Calculated properties

| Compound | Symmetry | Functional | Cubic unit-cell parameter at the HSE06 level [angstrom] | Lowest polar phonon frequency (HSE06) [cm⁻¹, negative if imaginary] | Well depth ΔE of the lowest-energy polar minimum (HSE06) [meV per formula unit] | Polarization at the double-well minimum (HSE06) [μC/cm2] | HSE06 effective charge Z* of the polar mode [e] |
|---|---|---|---|---|---|---|---|
| rhombohedral Br₃CsGe | #160 | HSE06 | 5.57 | -118 | 138.1 | 30.3 | 7.78 |